trigonal gallium indium antimonide (GaInSb2) in P3m1 / rSCAN / density of states N(E) averaged over approximately EF ± 0.4 eV: 0.029 states/eV per atom
SrPbHfTiO6 in I-4 / DFT (PBE) (remark: doubtful: the cell and its end members may not have kept one structure) / energy relative to the composition-weighted average of Sr2HfTiO6 and Pb2HfTiO6 in their I4/m forms: -0.965 meV per atom
rhombohedral aluminum oxide (Al2O3) in R3m / DFT-LDA / calculated bandgap: 4.21 eV [measured: Al2O3 (α, R-3c): band gap = 8.8 eV (direct)]
trigonal Ge7C in P3m1 / DFT (PBEsol) / density of states N(E) averaged over approximately EF ± 0.4 eV: 0.141 states/eV per atom